Computed values

tetragonal TiMnRh2 [P4/mmm, #123], Ni_Mn, 1 out of 8
functional: r2SCAN meta-GGA
density of states within about 0.4 eV of the Fermi energy: 0.364 states/eV per atom
spin polarization near the Fermi level: -7.62 %
total spin moment per cell: 36.56 Bohr magnetons
largest single-site spin moment (m_max): 4.144 Bohr magnetons

tetragonal ScNbPd6 [P4/mmm, #123], Ni_Pd (next to 4 Nb and 8 Pd), 1 out of 24
functional: N12
density of states within about 0.4 eV of the Fermi energy: 0.549 states/eV per atom

orthorhombic Cu3AsSe4 [Pmm2, #25]
functional: r2SCAN meta-GGA
density of states within about 0.4 eV of the Fermi energy: 0.518 states/eV per atom

monoclinic Ta3W3Mo [Cm, #8]
functional: BEEF-vdW
density of states within about 0.4 eV of the Fermi energy: 0.651 states/eV per atom

MgV2O4 [I41/amd], Cu substituting for V, 1 in 8
functional: r2SCAN meta-GGA
density of states within about 0.4 eV of the Fermi energy: 0.393 states/eV per atom
spin polarization near the Fermi level: -1.59 %
total spin moment per cell: 0.132 Bohr magnetons
largest single-site spin moment (m_max): 1.584 Bohr magnetons

CsRbNbCl4Br2 [I-4m2]
functional: TPSS
density of states within about 0.4 eV of the Fermi energy: 0.824 states/eV per atom

tetragonal LaIrCoP2 [I-4m2, #119], As_P, with 25% arsenic
functional: DFT-LDA
density of states within about 0.4 eV of the Fermi energy: 0.707 states/eV per atom

monoclinic hafnium disilicide [C2/c, #15]
functional: optB86b-vdW
density of states within about 0.4 eV of the Fermi energy: 0.267 states/eV per atom

rhombohedral BaBiO3 [R-3], Zr substituting for Bi (site 1 of 2), 1 in 8
functional: GGA-PBEsol
density of states within about 0.4 eV of the Fermi energy: 0.102 states/eV per atom

cubic nickel(II) aluminate [Fd-3m, #227], Zn_Al, 1 out of 16
functional: r2SCAN meta-GGA
remark: doubtful: the cells may be in different spin or electronic states, so their differences needn't come from the stated change
density of states within about 0.4 eV of the Fermi energy: 0.141 states/eV per atom
largest single-site spin moment (m_max): 1.776 Bohr magnetons

NbW3Co2Ni2Ge4 [Pm]
functional: HSE06 hybrid DFT
density of states within about 0.4 eV of the Fermi energy: 0.397 states/eV per atom
mixing enthalpy with respect to Pm NbW3Ni4Ge4 and Pm NbW3Co4Ge4: 19.25 meV/atom

TiVNi2Si4 [I4/mmm]
functional: r2SCAN meta-GGA
density of states within about 0.4 eV of the Fermi energy: 0.570 states/eV per atom

Ti3WSi4 [Pmmm]
functional: GGA-PBEsol
density of states within about 0.4 eV of the Fermi energy: 0.587 states/eV per atom

orthorhombic Hf5Co2Pt [Fmmm, #69], Ag_Pt, 1 out of 4
functional: r²SCAN+SOC
density of states within about 0.4 eV of the Fermi energy: 0.858 states/eV per atom

tetragonal BaNb4O6 [P4/mmm, #123], Pb_Nb (5-fold site), 1 out of 16
functional: vdW-DF3-opt1
density of states within about 0.4 eV of the Fermi energy: 0.252 states/eV per atom

trigonal Hf3S5Te [P3m1, #156]
functional: HISS
remark: doubtful
density of states within about 0.4 eV of the Fermi energy: 0.127 states/eV per atom